Calculated properties

With DFT-HSE06, we obtain for Ag2HfSeTe2 (Cmc2_1) a formation energy of -0.6 eV per atom.
Calculations on Ba2SnNbO6 (Fm-3m) with DFT-PBEsol yield a formation energy of -2.6 eV per atom.
Calculations on Ga4AsSb3 (Amm2) with DFT-PBEsol yield a formation energy of -0.1 eV per atom.
Calculations on TaNbC2 (P-6m2) with DFT-r2SCAN yield a formation energy of -0.6 eV per atom.
With WC, we obtain for PbHg3S4 (I-42m) (remark: doubtful: it includes the strain energy of another functional's geometry) a formation energy of -0.2 eV per atom.
Calculations on BaSr4O5 (C2/m) with r²SCAN+D3(BJ) (remark: doubtful: it includes the strain energy of another functional's geometry) yield a formation energy of -3.0 eV per atom.
Calculations on Ag2SeI4 (I4/m) with r²SCAN+D3(BJ)-ATM yield a formation energy of -0.3 eV per atom.
With SevenNet-0+D3(BJ) (machine-learned potential), we obtain for K2TeO4 (I-42m) a formation energy of -1.5 eV per atom.
With PET-OMat-S (machine-learned potential), we obtain for Nb2V3Al (R-3m) a formation energy of -0.1 eV per atom.
Calculations on NaScS2 (R3m) with PET-OMat-S (machine-learned potential) yield a formation energy of -1.7 eV per atom.
Calculations on Hf2V3Cr (R-3m) with DFT-PBEsol yield a formation energy of 0.0 eV per atom.
Calculations on MoCoAl2 (P4/mmm) with RPA@PBEsol (remark: not the ground state; doubtful: it includes the strain energy of another functional's geometry) yield a formation energy of -0.2 eV per atom.